| Compound | Space group | System | Functional | Remark | Result |
|---|---|---|---|---|---|
| Y2Bi2O7 | Cm | - | r²SCAN | signs depend on the cell's orientation | d$_{13}$ (SHG) 7.95 pm/V; d$_{12}$ (SHG) 6.94 pm/V; d$_{11}$ (SHG) 6.22 pm/V; d$_{32}$ (SHG) -3.43 pm/V; d$_{33}$ (SHG) -2.46 pm/V; d$_{31}$ (SHG) -2.43 pm/V |
| RuS$_{2}$ | Pnnm, No. 58 | at 600 kelvin | r²SCAN | - | lattice thermal conductivity 16 W/mK; isotopically pure lattice thermal conductivity 17 W/mK; lattice thermal conductivity at a grain size of 100 nm 12 W/mK; lattice heat diffusivity 6.3 mm²/s; isochoric heat capacity Cv 2.57 MJ/(m³ K); heat-capacity-weighted anharmonic linewidth (% of frequency) 0.74 |
| Al$_{2}$BaSb$_{2}$O$_{7}$ | R32, No. 155 | - | r²SCAN | - | powder d$_{eff}$ 1.64 pm/V; d$_{max}$ for E(2ω) ∥ E(ω) 2.38 pm/V; Miller coefficient 0.143 pm/V |
| P$_{2}$S$_{7}$ | P$\bar{1}$, No. 2 | at 300 kelvin | r²SCAN+rVV10 | - | lattice thermal conductivity 1.3 W/mK; isotopically pure lattice thermal conductivity 1.3 W/mK; lattice thermal conductivity at a grain size of 100 nm 1.1 W/mK; lattice heat diffusivity 0.87 mm²/s; isochoric heat capacity Cv 1.45 MJ/(m³ K); heat-capacity-weighted anharmonic linewidth (% of frequency) 1.7 |
| V$_{2}$Co$_{3}$O$_{8}$ | Cmc2$_{1}$, No. 36 | - | r²SCAN+U | - | rms vibrational amplitude of cobalt along a single axis at T = 298 K 0.074 Å; rms vibrational amplitude of vanadium along a single axis at T = 298 K 0.064 Å; rms vibrational amplitude of oxygen along a single axis at T = 298 K 0.083 Å |
| InMoO4F | C2/m | - | r²SCAN | - | high-frequency dielectric constant 2.91; ionic dielectric constant ε$_{ion}$ 3.08; real part of the refractive index 1.71; n$_{max}$ − n$_{min}$ 0.078; optical reflectivity at photon energies below E$_{g}$ 0.068; clamped-ion polarisability 11.1 Å³ per formula unit |
| KYGeS4 | P2_1 | - | r²SCAN and r²SCAN+rVV10 | signs depend on the cell's orientation | lattice contribution to the linear electro-optic coefficient r$_{22}$ -2.02 pm/V; lattice contribution to the linear electro-optic coefficient r$_{32}$ 0.49 pm/V; lattice contribution to the linear electro-optic coefficient r$_{52}$ -0.67 pm/V; lattice contribution to the linear electro-optic coefficient r$_{43}$ 0.08 pm/V; lattice contribution to the linear electro-optic coefficient r$_{12}$ 0.19 pm/V; lattice contribution to the linear electro-optic coefficient r$_{61}$ -0.01 pm/V |
| GaZn$_{2}$PN$_{4}$ | I$\bar{4}$, No. 82 | CB electrons | r²SCAN + spin-orbit coupling | - | max. power factor/τ (T = 300 K) 2.2 ×10¹⁰ W/(m K² s); max. power factor/τ (T = 600 K) 6.2 ×10¹⁰ W/(m K² s); max. power factor/τ (T = 900 K) 11 ×10¹⁰ W/(m K² s) |